First-principles data

1. Y2LaCaTe4 (space group P2/m, #10), uniaxial strain ∥ [001]: +1.6%: HSE density of states N(E) averaged over approximately EF ± 0.2 eV 0.454 states/eV per atom